First-principles data

compound & symmetry & method & intraband plasma frequency [eV] & Fermi velocity v_F (rms) [×10⁵ m/s] & ρλ [×10⁻¹⁶ Ω m²] & smallest intraband plasma frequency [eV] & maximum plasma energy ħω_p [eV] & ρ × λ (best axis) [×10⁻¹⁶ Ω m²] \\
\hline
IrInSn3 intermetallic & Pmma & r2SCAN & 4.72 & 7.04 & 16.2 & 4.18 & 5.12 & 13.3 \\